DD-r²SCAN predicts that a pair made of substitutional Ga on the Al site and substitutional Zr on the Al site in sapphire (alumina) (most stable geometry for each charge state) (remark: not checked against measurements) has a (+/-) defect level above the top of the valence band of 7.40 eV, a pressure coefficient of the (+1/-1) charge transition level with respect to the valence band edge of 26 meV/GPa and a pressure coefficient of the (+1/-1) transition level relative to the conduction band, as depth below the CBM of 24 meV/GPa.